We ran r2SCAN+U+rVV10 on monoclinic nickel manganese iodide NiMn2I6 (No. 12) and found that its nearest-neighbour bond length d(Ni–I) is 2.79 Å and its nearest-neighbour bond length d(Mn–I) is 2.89 Å.
When monoclinic hafnium niobium carbide HfNb5C4 (No. 12) is calculated with r²SCAN, the nearest-neighbour bond length d(Nb–C) is 2.19 Å and the nearest-neighbour bond length d(Hf–C) is 2.26 Å.
When trigonal silver nickel chloride AgNi2Cl6 (No. 162) is calculated with r2SCAN+U, the nearest-neighbour bond length d(Ni–Cl) is 2.39 Å and the nearest-neighbour bond length d(Ag–Cl) is 2.64 Å.
When hexagonal Nb3C2P (No. 194) is calculated with r²SCAN, the nearest-neighbour bond length d(Nb–C) is 2.23 Å and the nearest-neighbour bond length d(Nb–P) is 2.55 Å.
We ran r2SCAN+rVV10 on monoclinic Ca2MgBi2 intermetallic (No. 14) and found that its nearest-neighbour bond length d(Mg–Bi) is 2.82 Å and its nearest-neighbour bond length d(Ca–Bi) is 3.20 Å.
We ran r2SCAN+rVV10 on monoclinic potassium magnesium zirconium sulfide K2MgZr2S6 (No. 12) and found that its nearest-neighbour bond length d(Zr–S) is 2.57 Å, its nearest-neighbour bond length d(Mg–S) is 2.62 Å and its nearest-neighbour bond length d(K–S) is 3.13 Å.
We ran r²SCAN on tetragonal niobium boride Nb3B2 (No. 127) and found that its nearest-neighbour spacing d(B–B) is 1.85 Å and its nearest-neighbour bond length d(Nb–B) is 2.45 Å.
When orthorhombic iridium palladium zinc boride Ir8PdZnB6 (No. 47) is calculated with r²SCAN, the nearest-neighbour bond length d(Ir–B) is 2.11 Å, the nearest-neighbour bond length d(Ir–Zn) is 2.79 Å and the nearest-neighbour spacing d(Pd–Pd) is 2.79 Å.
When Cu5Cr2O10 (P-1) is calculated with r2SCAN+U, the nearest-neighbour bond length d(Cr–O) is 1.63 Å and the nearest-neighbour bond length d(Cu–O) is 1.90 Å.
We ran r²SCAN on tetragonal UNpSbN2 (No. 107) and found that its nearest-neighbour bond length d(U–N) is 2.21 Å, its nearest-neighbour bond length d(Np–N) is 2.31 Å and its nearest-neighbour bond length d(Np–Sb) is 3.37 Å.
When tetragonal calcium nickel iridium silicide Ca2NiIr3Si4 (No. 115) is calculated with r²SCAN, the nearest-neighbour bond length d(Ir–Si) is 2.38 Å, the nearest-neighbour bond length d(Ni–Si) is 2.38 Å and the nearest-neighbour bond length d(Ca–Ir) is 3.11 Å.
When tetragonal CoPt9Al2 intermetallic (No. 123) is calculated with r²SCAN, the nearest-neighbour bond length d(Co–Pt) is 2.74 Å, the nearest-neighbour bond length d(Pt–Al) is 2.74 Å and the nearest-neighbour spacing d(Pt–Pt) is 2.74 Å.